cobalt silicide (Co3Si) (P63/mmc, #194), Si 2p photoelectron line, reference: silicon, in space group 227 by DFT (r2SCAN) -> core-electron binding energy (CEBE) measured from the Fermi level 99.52 eV, shift in binding energy 0.73 eV, initial-state BE shift 0.90 eV, core-hole screening contribution to the binding energy shift -0.17 eV